optB88-vdW//rev-vdW-DF2 gives the adsorbate reaction SiCl* + H* ⟶ HCl* + Si* on the (110) surface of molybdenum (remark: not checked against measurements) an energy change of the surface reaction, each species adsorbed on its own of 1.62 eV.
r²SCAN predicts that an O atom (neighbours Zn at 1.94 Å (which has 4 O), Zn at 1.94 Å (4 O), Zn at 2.02 Å (4 O), In at 2.22 Å (4 O); 2.97 Å from the defect) at an O vacancy (charge +1; the missing O was bonded to 1 In and 3 Zn; nearest metals In at 1.8 Å, Zn at 2.2 Å, Zn at 2.4 Å, Zn at 2.5 Å and Ga at 3.5 Å) in amorphous InGaZnO4 generated with a cooling rate of 270 K/ps (remark: a learned potential made the glass; it may ionize in a larger cell; this form is never the stable one in HSE06) has a spin-up minus spin-down s-electron count in the atomic PAW sphere of 0.010 electrons and a spin-up minus spin-down p occupancy of the atom's PAW sphere of 0.084 electrons.
r2SCAN ΔSCF on r2SCAN+rVV10 geometries gives an O atom (bonded to Mo) of intact adsorbed MoOCl4 on α-quartz SiO2(0001) with a geminal silanol density of 9.7 nm⁻² (surface coverage 0.70 nm⁻²) (remark: its lab check passed, but had no case like this) an O 1s core-level shift excluding final-state screening, relative to the same line of the substrate of 1.86 eV.
r2SCAN ΔSCF on r2SCAN+rVV10 geometries gives a surface Ru atom (bonded to 9 Ru, and to Ta of the adsorbate; level with the adsorbate-free surface's top heavy atom) beside the adsorbed product of the step TaCl5 → TaCl4* + Cl* on clean Ru(0001) (surface coverage 0.99 nm⁻²) (remark: its lab check passed, but had no case like this; the product may have lower forms) a Ru 3d5/2 BE (vs. EF, one-point calibration to experiment) of 279.73 eV, an EB(Ru 3d5/2) − EB(substrate Ru 3d5/2) of -0.27 eV, a Ru 3d5/2 core-level shift excluding final-state screening, relative to the same line of the substrate of -0.41 eV and a final-state term of ΔEB(Ru 3d5/2) relative to the substrate peak of 0.14 eV.